SevenNet-l3i5 (machine-learned potential) run on hexagonal iron carbodiimide (FeCN2) (P-6m2) finished: ΔH_f = 0.14 eV atom⁻¹
SevenNet-l3i5 (machine-learned potential) run on Ca2PbO4 (I4/mmm) (remark: without LO-TO splitting) finished: top zone-centre optical mode = 588 1/cm
LDA run on Ba3V2O7 (I4/mmm), no spin finished: computed band gap = 0.00 eV
HSE06 run on cubic MnHg3Se4 (P-43m) (remark: doubtful: it includes the strain energy of another functional's geometry) finished: ΔH_f = -0.48 eV atom⁻¹
r2SCAN run on monoclinic RaN2 (C2/c) finished: smallest first-neighbour distance of radium = 2.739 Å, first-shell Ra bond distance (max.) = 3.124 Å
HSE03 run on monoclinic TlFeSe2 (C2/m), -3% axial strain along [010] at fixed cross-section (remark: not the ground state; doubtful) finished: strain energy = 6.274 meV per atom, uniaxial stress (tension positive) = -2.603 GPa
PET-OMAD-S (machine-learned potential) run on rhombohedral BeHgZn2Te4 (R3m) (remark: without LO-TO splitting) finished: top zone-centre optical mode = 468 1/cm
r2SCAN run on tetragonal Ba2SnTiO6 (P4/mmm), input structure in space group P4/mmm finished: average volume per atom = 13.5 Å3/atom